Task: estimate the r2SCAN+rVV10 result for Bi_5 supported on Si(100)(2×1)-H, two H per dimer (one on each dimer atom) (lowest total energy among the structures sampled, no cluster-surface reaction) (remark: this method missed its lab check; rests on an intact structure that is metastable against reacting with the surface).
Answer: per-atom dissociation energy of the supported cluster into isolated adatoms 1.71 eV, detachment energy of one atom to an isolated adatom 1.30 eV and splitting energy into 3-atom + 2-atom adsorbed clusters 2.43 eV

Task: estimate the r2SCAN result for a P–F defect pair (P_Si–F_O) in alpha-quartz SiO2 (P3221, trigonal) (charge 0, C1 symmetry, local vibrational mode: the 2nd highest of 3, mainly a stretch of Si-F, in a phonon gap) (remark: its lab check passed, but had no case like this).
Answer: ²⁸Si→³⁰Si isotope shift of the harmonic frequency for one Si atom 1.57 Å from the defect's F -12.8 cm^-1

Q: What does r2SCAN ΔSCF on r2SCAN+rVV10 geometries give for a surface Hf atom (bonded to 5 O, and to O of the adsorbate; 3.1 Å below the adsorbate-free surface's top heavy atom) beside reacted CO2 (turned into CHO3 (with OH from the slab, on Hf)) on amorphous HfO2 with 6.7 OH groups/nm² (coverage 0.84 × 10¹⁴ cm⁻²) (remark: its lab check passed, but had no case like this; one small patch, and a learned potential made the glass; other products may be lower; less sure for a transition metal in a compound)?
A: The Hf 4f7/2 core-level shift with respect to the substrate line is 0.48 eV, the Hf 4f7/2 BE shift from the substrate line (initial-state part only) is 0.35 eV and the Hf 4f7/2 core-level shift from the substrate line (final-state part only) is 0.13 eV.

Task: estimate the r2SCAN result for wurtzite AlN with Zn on 4.17% of the cation sites and V on 2.08% of the cation sites (stress-free, one quasi-random Al45Zn2VN48 cell) (remark: the same calculation in r2SCAN+rVV10 missed its lab check).
Answer: electromechanical coupling coefficient k_t² 6.1 %

Task: estimate the r2SCAN+rVV10 with HSE06 band edges result for Zn at an interstitial site in α-GeSe (Pnma, orthorhombic) (under the most favourable growth conditions for the dopant, Δμ_Zn = -1.21 eV relative to the elemental phase) (remark: a lower state may be missing; not checked against measurements).
Answer: formation energy at the VBM for charge state +2 0.86 eV, formation energy at the VBM for charge state +1 1.67 eV, formation energy at the VBM for charge state 0 2.19 eV and ΔH_f (E_F = E_VBM + E_g/2) 2.19 eV

Task: estimate the r2SCAN result for an O atom (bonded to 1 In and 3 Zn; 3.74 Å from the defect) at interstitial H (charge -1; as H on metal; nearest metals In at 1.8 Å, Ga at 2.3 Å, Ga at 2.7 Å, Zn at 2.8 Å and Zn at 3.0 Å) in amorphous indium gallium zinc oxide with an atomic ratio of In:Ga:Zn = 4:2:3 (remark: not checked against measurements; a learned potential made the glass; usually not the lowest form at this charge; without the cell's charged background, about 0.2 eV higher per unit of positive charge; with the core hole its sign may differ).
Answer: O 1s binding energy shift without final-state effects, relative to the O average in the defect-free film -0.12 eV and initial-state O 1s core-level binding energy shift relative to the same atom in the defect-free structure 0.16 eV

Task: estimate the PBEsol result for the band of the twist of SiH2 bonded to two Ge (one mode per cell) at the reacting site before the step Cl* + H* → HCl(g) (with both atoms from the first of two neighbouring top atoms that aren't dimerised (SiH-Cl and SiH-H); each site atom also has an outer H) on otherwise H-covered Ge(001)-2×1, with its top layer of Si (2.6 nm² cell) (remark: not checked against measurements; rough, from few k-points).
Answer: infrared band strength per cell, summed over the two in-plane axes 40 km/mol

Q: What does r2SCAN+rVV10//rev-vdW-DF2 give for the surface reaction SiFI(a) → SiF(a) + I(a) on the Si termination of hexagonal MoSi2(10-11) (remark: the same calculation in rev-vdW-DF2 missed its lab check; the surface itself rearranges)?
A: The energy barrier for the surface reaction from the adsorbed initial state is 0.33 eV.

Task: estimate the transition-state theory on HSE06-D3(BJ)//r2SCAN+rVV10 result for MoCl5 adsorbed on a full inhibitor layer of aniline (bound by aniline + OH* → C6H6N* + H2O; 4.2 per nm²) on OH-covered Cu2O(100) (5.6 bridging OH per nm²), a model for native Cu oxide (1.43 nm² surface unit cell, gas-phase pressure of 10 Pa) (remark: not checked against measurements; its electronic state is in doubt; the adsorbed precursor is ionized, so this holds only at about one per cell; with estimated vibrations).
Answer: log10(θ) at adsorption-desorption equilibrium for the intact molecule, 400 °C, reactions ignored -7.6

Q: What does r2SCAN+rVV10 on rescaled r2SCAN geometries give for Cl trapped at a vacancy of Al in PtAl2 (Fm-3m) (remark: not checked against measurements; a lower, broken-up form of the interstitial isn't counted)?
A: The log₁₀(N_vac/N_host) for a trapped Cl fraction of 0.5 at T = 100 °C is -34.4, the log₁₀(N_vac/N_host) for a trapped Cl fraction of 0.5 at T = 400 °C is -18.6 and the log₁₀(N_vac/N_host) for a trapped Cl fraction of 0.5 at T = 800 °C is -11.2.

Q: What does r2SCAN-D4/SMD//B3LYP-D4 give for the aqueous cleavage of the Si-N bond of Si(NH2)3-NH2 (a cluster model of silicon nitride) by NH2O⁻ (3 further explicit waters, etchant at 1 mol/L, associative path) (remark: this method missed its lab check; ωB97M-V's Si-N barriers are far below those from measured etch rates)?
A: The free energy of activation ΔG_act (25 °C, max. rise from reactants or any prior minimum) is 50.4 kJ mol⁻¹ and the log10(k_Eyring/s⁻¹) per bond at 25 °C with 1 mol/L etchant is 4.0.

Task: estimate the optB88-vdW//rev-vdW-DF2 result for the elementary step AlH(CH3)2* + TaI5* → AlH(CH3)2I* + TaI4* on Al-terminated Al3Ta(110) (remark: this method puts whole depositions too far uphill).
Answer: energy change of the surface reaction, each species adsorbed on its own -1.08 eV

Q: What does transition-state theory on RPBE with r2SCAN+rVV10's prefactor give for isolated Nb_ad on pseudomorphic Nb_2ML/W(110) (remark: not checked against measurements; functionals disagree on its spin; the added element's arrangement is assumed; only a scale, as the barrier is under 3 kT)?
A: The Γ_hop per path in the easiest direction at 400 °C is 8.9e+10 s⁻¹.

Q: What does r2SCAN give for a Zn atom (bonded to 5 O; 3.76 Å from the defect) at an O vacancy (charge 0; the missing O was bonded to 1 In and 2 Ga; nearest metals Ga at 1.6 Å, Ga at 1.7 Å, In at 2.0 Å, Ga at 3.0 Å and Ga at 3.3 Å) in amorphous In-Ga-Zn oxide (In:Ga:Zn = 1:4:1) (remark: not checked against measurements; a learned potential made the glass; with the core hole its sign may differ)?
A: The Zn 1s binding energy shift without final-state effects, relative to the Zn average in the defect-free film is 0.69 eV and the initial-state Zn 1s core-level binding energy shift relative to the same atom in the defect-free structure is 0.06 eV.

Task: estimate the r2SCAN ΔSCF on r2SCAN+rVV10 geometries result for a C atom (bonded to 2 H, C and Zn, and to Ti of the surface; one of 2 alike) of intact adsorbed ZnEt2 on bare C54-TiSi2(001) (coverage 0.64 per nm²) (remark: not checked against measurements; the thin slab distorts; the surface is metastable, as it has a lower form).
Answer: core-level C 1s binding-energy shift (relative to C bonded to 2 H, C and Zn in gaseous ZnEt2, after adding the adsorbate-free surface's work function) -1.64 eV, initial-state part of the C 1s shift (relative to C bonded to 2 H, C and Zn in gaseous ZnEt2, after adding the adsorbate-free surface's work function) 0.82 eV and final-state (screening) part of the C 1s shift (relative to C bonded to 2 H, C and Zn in gaseous ZnEt2, after adding the adsorbate-free surface's work function) -2.46 eV

Task: estimate the r2SCAN+rVV10 result for a shorted BaTiO3 FeCAP (P4mm phase, (001) orientation) with IrO2-terminated SrIrO3(001) on both sides (17 cation planes thick, ending in BaO, cubic perovskite SrIrO3 strained to fit the film, abrupt single-domain model, planes counted from the interface that the polarization points away from) (remark: not checked against measurements).
Answer: avg. cation Bader charge, cation plane no. 1 1.57 e, avg. cation Bader charge, cation plane no. 2 2.30 e, avg. cation Bader charge, cation plane no. 3 1.56 e, avg. cation Bader charge, cation plane no. 4 2.30 e, avg. cation Bader charge, cation plane no. 5 1.56 e and avg. cation Bader charge, cation plane no. 6 2.30 e